Calculations on VAsO5 (space group Pmn21) with PBE+D3(BJ) yield a lattice constant a of 3.596 Å, a lattice constant b of 4.674 Å, a lattice constant c of 10.94 Å, a density of 3.716 g/cm³, a mean distance to the nearest neighbour of 1.715 Å and a mean spacing of the layers of 4.674 Å.